DFT results

Task: estimate the r²SCAN result for Ni2RhIr2 in P-3m1.
Answer: Vzz(Ir) 5.52 ×10²¹ V/m², EFG asymmetry parameter η at the Ir site 0.00, abs(CQ) for Ir 109 MHz and highest NQR transition frequency for Ir 54.4 MHz

Q: What does r²SCAN give for PtCu4Au in Immm?
A: The Vzz(Au) is -27.7 ×10²¹ V/m², the EFG asymmetry parameter η at the Au site is 0.07, the abs(CQ) for Au is 366 MHz and the highest NQR transition frequency for Au is 183 MHz.

Q: What does r2SCAN with spin–orbit coupling give for K2CuVSe4 in Fddd (remark: The undoped crystal's own electrons and holes change the coefficient by 10 μV/K or more up to 10¹⁸ per cm³ at 900 K, and the second set's often at heavier doping and lower temperature too. Those values hang on the gap, and on giving electrons and holes the same relaxation time. r2SCAN usually makes a gap too narrow)?
A: The thermoelectric power of the undoped crystal parallel to the b axis at 600 K is 6 uV/K and the thermoelectric power of the undoped crystal parallel to the b axis at 900 K is 8 uV/K.

Q: What does r²SCAN give for the 197Au Mössbauer spectrum of AuCrO2 in R-3m?
A: The Au quadrupole splitting is -2.02 mm/s, the Vzz(Au) is -19.0 ×10²¹ V/m² and the EFG asymmetry parameter η at the Au site is 0.00.

Q: What does r2SCAN+rVV10 give for Cs4Pr6OsI13 in C2/m?
A: The total magnetic moment μ_tot excluding 4f electrons is 0.00 μB per formula unit.

Task: estimate the r2SCAN+U+rVV10 result for KHgCo2Cl8 in P-1.
Answer: abs(CQ) for Hg 80.1 MHz and highest NQR transition frequency for Hg 42.3 MHz

Q: What does r2SCAN+rVV10 and r2SCAN give for CdBeTe2 in I-42d?
A: The effective mass of the hole polaron is 0.53 mₑ.

Q: What does r2SCAN with spin–orbit coupling give for Ti6MnSb2 in P-62m?
A: The orbital contribution to the Mn magnetic moment with spins oriented along the c axis is 0.004 μ_B and the Mn orbital moment for magnetization along the a axis is 0.003 μ_B.

Task: estimate the r2SCAN+U result for pauflerite (VO(SO4)) (temperature: 600 K).
Answer: median mean free path of heat carriers 3.9 nm, median group velocity vg of the heat carriers 3.2 km/s and median τ of heat-carrying phonons 1.3 ps

Task: estimate the r²SCAN result for anhydrite II (CaSO4) (temperature: 600 K).
Answer: wavenumber below which modes carry 50% of the heat in a polycrystal with 100 nm grains 98 1/cm

Task: estimate the r²SCAN result for Au-197 Moessbauer spectrometry of Pd6Ag5Au in C2/m.
Answer: Au quadrupole splitting -0.68 mm/s, Vzz(Au) -6.45 ×10²¹ V/m² and EFG asymmetry parameter η at the Au site 0.05

Task: estimate the r2SCAN+rVV10 with HSE06 band edges result for Im-3m W(100) on P4/nmm PbClF(001) (remark: this method failed a lab check: a barrier's change between two metals on one substrate).
Answer: Schottky barrier to the conduction band 1.22 eV

Q: What does r2SCAN+U give for EuAu2 in Imma?
A: The Curie temp. is 25 K.

Q: What does r2SCAN+rVV10 and r2SCAN give for PtGeSe4 in C2/m?
A: The effective mass of the hole polaron is 0.49 mₑ.

Q: What does r2SCAN shifted to the HSE06 gap give for Li5Ce5Si4N12 in P-4b2?
A: The real part of the refractive index at 589 nm with the electric field perpendicular to c is 2.45 and the index of refraction along c at a wavelength of 589 nm is 2.39.

Task: estimate the r2SCAN with HSE06 band edges result for antisite tungsten on the zinc sublattice (W(Zn)) in ZnWN2 in P63/mmc (remark: further charges may be stable).
Answer: (+2/+1) CTL above the VBM 0.04 eV